Simulation summary

With LDA, we obtain for Hg substituting for Ga in InGa2AlP4 (P-42m) (1 in 8) (remark: doubtful: it includes the strain energy of another functional's geometry) a ΔE_sub of 1.60 eV.
Calculations on a bismuth-for-lead substitution (next to 6 Te) in Pb₃Sn₃SeTe₅ (#10) (1-in-6 replacement) with r²SCAN yield a ΔE_sub of 1.26 eV.
Calculations on Ge substituting for Ga in AgGaO2 (Pna21) (1 in 8) with GGA-PBEsol (remark: doubtful) yield a ΔE_sub of 0.40 eV.
With BLYP, we obtain for Mg substituting for In (site 1 of 8) in In2PAs (Cm) (1 in 16) (remark: doubtful: it includes the strain energy of another functional's geometry) a ΔE_sub of -0.28 eV.
With SOGGA, we obtain for an arsenic-for-sulfur substitution (site 1 of 4) in ordered Cd₀.₅Hg₀.₅S₀.₅Se₀.₅ (#8) (1-in-8 replacement) (remark: doubtful: it includes the strain energy of another functional's geometry) a ΔE_sub of 1.63 eV.
With HSE, we obtain for a silicon-for-carbon substitution in Mo₂GaC MAX phase (1-in-8 replacement) a ΔE_sub of 2.14 eV.
Calculations on a lead-for-tantalum substitution (site 2 of 3) in ZrTaC₂ (#156) (1-in-9 replacement) with SG4 (remark: doubtful: it includes the strain energy of another functional's geometry) yield a ΔE_sub of 7.78 eV.
With HSE, we obtain for Hf substituting for Ti in Ti2TaSn (P42/mmc) (1 in 16) (remark: doubtful: it includes the strain energy of another functional's geometry) a ΔE_sub of 0.16 eV.
Calculations on Au substituting for Cu in SrCuGe (P4/nmm) (1 in 8) with LDA (remark: doubtful: it includes the strain energy of another functional's geometry) yield a ΔE_sub of -0.40 eV.
Calculations on a phosphorus-for-antimony substitution in Hf₁₀VSnSb₄ (#5) (1-in-8 replacement) with GGA-PBEsol yield a ΔE_sub of -0.76 eV.
Calculations on an yttrium-for-scandium substitution in ScTiCo₂ (#123) (1-in-8 replacement) with GGA-PBEsol yield a ΔE_sub of 0.84 eV.
Calculations on Cd substituting for Si in diamond cubic Si (Fd-3m) (1 in 54) with AM05 (remark: doubtful: it includes the strain energy of another functional's geometry) yield a ΔE_sub of 2.14 eV.
With PET-OMat-S (machine-learned potential), we obtain for Sr substituting for Y in YPt3Ga3 (R-3) (1 in 4) a ΔE_sub of 1.49 eV.
With HSE, we obtain for a beryllium-for-lithium substitution in alpha-Li₂O (1-in-32 replacement) (remark: doubtful) a ΔE_sub of 3.12 eV.
Calculations on a lead-for-silver substitution in YbAgSe₂ (#19) (1-in-8 replacement) with GGA-PBEsol (remark: doubtful: two programs disagree under PBEsol) yield a ΔE_sub of -0.59 eV.
With r²SCAN, we obtain for Au substituting for Hf (13-fold site) in Hf3Te2 (I4/mmm) (1 in 15) (remark: doubtful: it includes the strain energy of another functional's geometry) a ΔE_sub of 0.74 eV.
With r²SCAN, we obtain for a potassium-for-strontium substitution in Sr₂ScPd₇P₃ (#119) (1-in-4 replacement) a ΔE_sub of 2.26 eV.
Calculations on an arsenic-for-tin substitution in NiAs-type PtSn (1-in-24 replacement) with r²SCAN yield a ΔE_sub of 0.88 eV.
Calculations on a vanadium-for-tungsten substitution (site 2 of 2) in ordered W₀.₅Mo₀.₅S₁.₅Se₀.₅ (#187) (1-in-6 replacement) with LDA (remark: doubtful: it includes the strain energy of another functional's geometry) yield a ΔE_sub of -0.26 eV.
With rVV10, we obtain for As substituting for S (next to 1 Hf and 2 Ta) in HfTa2Pt2S10 (P-1) (1 in 20) a ΔE_sub of 1.81 eV.
Calculations on a titanium-for-tantalum substitution in TaIrCoAl (#99) (1-in-8 replacement) with r2SCAN+SOC (remark: doubtful: it includes the strain energy of another functional's geometry) yield a ΔE_sub of -0.30 eV.
With HSE, we obtain for a phosphorus-for-selenium substitution (6-fold site) in Ge₂Se₃ (#166) (1-in-21 replacement) (remark: doubtful: it includes the strain energy of another functional's geometry) a ΔE_sub of 0.46 eV.
Calculations on an antimony-for-sulfur substitution in LiAgAl₂S₄ (#82) (1-in-16 replacement) with PET-OMat-S (machine-learned potential) yield a ΔE_sub of 3.15 eV.
With SG4, we obtain for a germanium-for-selenium substitution in cinnabar-type HgSe (1-in-12 replacement) (remark: doubtful: it includes the strain energy of another functional's geometry) a ΔE_sub of 1.53 eV.